Simulation summary

According to DFT-LDA, orthorhombic NaBCl₄ (Cmcm, #63) has a CBM effective mass of 0.43 m₀.
According to r2SCAN+D3(BJ), triclinic C₁₀H₁₈Br₂N₄S₂Sn (P1̄, #2) (uniaxial ε_[010] = +2.4%, ε_⊥ = 0) (remark: doubtful: the cells may differ in a second way, such as a distortion that only some of them made, so their differences needn't come from the stated change) has a CBM effective mass of 2.58 m₀.
According to rVV10, C2H5N3S3 (Cc) (remark: doubtful) has a CBM effective mass of 4.00 m₀.
At the r2SCAN meta-GGA level, orthorhombic Ba₂HfZrF₁₂ (C222, #21) (ε_biax = +1% in the (100) plane) (remark: doubtful) shows a CBM effective mass of 8.37 m₀.